When NbSi4C3Ge2 [P3m1] is calculated with r2SCAN meta-GGA, the N(E) within ~0.2 eV of EF is 0.343 states/eV per atom. We ran r2SCAN meta-GGA on InGaNSb [Pmc21] and found that its N(E) within ~0.2 eV of EF is 0.096 states/eV per atom. When LuFePt [Imma] (on the lattice of GdFePt) is calculated with DFT (PBE), the N(E) within ~0.2 eV of EF is 0.708 states/eV per atom, the spin polarisation near the Fermi level is -38.81 % and the largest on-site spin moment is 2.535 Bohr magnetons. We ran revPBE on Ta3CN2 [Amm2] (+1.5% biaxial strain in the (010) plane) (remark: doubtful: the average over energy may be far from the value at the Fermi level itself, and can even change the other way) and found that its N(E) within ~0.2 eV of EF is 0.220 states/eV per atom.